DFT results

ZrNi4Ga in #216 by r2SCAN → number of electrons in occupied 4p states per Ga atom 2.5, DOS-weighted average of E − E_F over occupied Ga 4p states -3.99 eV
MgZnS2 in #26 by r²SCAN shifted to the HSE06 gap → zero-frequency electronic refractive index 2.12, optical dielectric constant 4.48, real part of the complex refractive index at 589 nm 2.19, birefringence Δn at long wavelengths 0.014, optical birefringence at 589 nm 0.017, Abbe number 22
Pd8Pt2Zn in #12 by r2SCAN → average Bader charge of Pd -0.03 e, average Bader charge of Pt -0.18 e, average Bader charge of Zn 0.59 e
W6AlGe in #200 by r2SCAN → ε_2^inter(3 eV) 23, ε_2^inter(5 eV) 16